First-principles data

Formula, Symmetry, System, Method, Remark, Result, experimental value
LiBeSi, P63/mmc, -, DFT (PBE), -, density 1.94 g/cm³; energy above competing phases 120 meV/atom; cohesive energy 3.31 eV/atom; states at Fermi level 0.22 per eV per atom, -
IrNiY2(110), Fm-3m, NSP calculation, DFT (r2SCAN), -, surface energy 1.3 J/m², -
LaCuSi, I41md, (112) surface, RPBE, "on the Cu side of (112), nearest to Cu and Si", barrier to splitting gaseous N2 in RPBE 0.82 eV, -
"CuInS2, doped with 10^19 cm⁻³ Li, grown at 850 °C with anion share 1 and copper share 1", -, -, VASP (PBEsol), -, log10 of the holes per cm³ 20.62; log10 of the compensating charge per cm³ 17.99; supersaturation -0.827 eV, -
Hf3P2, Pnma, -, DFT (r2SCAN), -, density 11.08 g/cm³; energy above competing phases -25 meV/atom; cohesive energy 6.43 eV/atom; states at Fermi level 0.41 per eV per atom, density = 11.1 g/cm³ (X-ray)
Ti/3-layer ZnS/GaP(110) stack, -, -, DFT (PBEsol), -, log10 of the density of mid-gap states 13.08 per eV and cm²; work of separation 1.18 J/m², -
MgPrGe, P4/nmm, -, DFT (r2SCAN), -, volume 24 Å³ per atom, -
OsRe4TiN2, R-3m, NSP calculation, DFT (r2SCAN), -, volume 12 Å³ per atom, -
4H polytype of SiC containing 10^17.8 Al dopant atoms/cm³ after 2000 °C growth in a 10^−1 bar hydrogen ambient with anion share 0.1 followed by annealing at 1200 °C, -, -, VASP (PBEsol with hybrid band edges), "hydrogen from H2 or its compound with the anion, whichever gives it the lower chemical potential", log10 of the holes per cm³ 15.65; acceptor level 0.354 eV; supersaturation -1.36 eV, -
HgCaO2, P63/mmc, -, r²SCAN+rVV10, -, volume 17 Å³ per atom, -
"diamond (C) containing 10^16.3 B atoms/cm³, synthesized in 10^−3 bar of hydrogen at 1100 °C and subsequently heat-treated at 1100 °C", -, -, VASP (PBEsol with hybrid band edges), "hydrogen from H2 or its compound with the anion, whichever gives it the lower chemical potential; an upper limit", log10 of the compensating charge per cm³ 12, -
ThTe2, P-62m, -, r²SCAN+rVV10, -, formation energy -1.4 eV per atom, -
Cu6RbSb2, R-3m, -, DFT (r2SCAN), -, density 6.13 g/cm³; energy above competing phases 98 meV/atom; cohesive energy 3.29 eV/atom; states at Fermi level 0.21 per eV per atom, -
spinel Cd2SiO4, -, -, hybrid DFT (HSE06), -, theoretical least direct gap 2.88 eV, -
"annealed Ge (top layer: 30 nm, Ga 3.1×10²⁰/cm³, substrate: P 1×10¹⁷/cm³, anneal: 630 °C, 20 s)", -, -, "r²SCAN solubilities by mass action, with pair-diffusion equations", -, active dopant at the surface 30.8 10¹⁹ cm⁻³, -
MgCaCl4, P2/m, -, r²SCAN+rVV10, -, theoretical least direct gap 5.60 eV, -
B(CF3)Cl2 at a reaction temperature of 200 °C, -, -, "PySCF (B3LYP, small basis)", -, saddle energy on oxide 0.21 eV; reaction energy on oxide -0.55 eV; log10 of the selectivity for oxide -2.79, -
CoKS2, P63/mmc, -, r²SCAN+rVV10, -, formation energy -0.8 eV per atom, -
LaErAl4, P6/mmm, -, DFT (r2SCAN), -, volume 22 Å³ per atom, -
DyNiGe2, Immm, -, DFT (r2SCAN), -, formation energy -0.7 eV per atom, -
Cs3S5, P1, -, hybrid DFT (HSE06), -, theoretical least direct gap 2.55 eV, -
"silicon (dopant: boron, concentration: 10^19.82 atoms/cm³, growth temperature: 1200 °C)", -, -, "HSE (25% exact exchange in Si, 33% in Ge) defect energies with mass action", -, log10 of the holes per cm³ 19.82; supersaturation 0.0735 eV, -
CsNaMg2H6, Fm-3m, -, hybrid DFT (HSE06), -, theoretical least direct gap 3.78 eV, -
TlPd3(111), Pm-3m, -, r²SCAN+rVV10, -, work function 4.8 eV, -